Computed values

## F3FeLi (Cmc21, orthorhombic)
GGA-PBEsol results
net magnetic moment μ: 0.00 μB/atom

## MnGeO3 (R3c), -3.6% biaxial strain in the (0001) plane, other dimensions held
DFT-LDA results
net magnetic moment μ: 0.00 μB/atom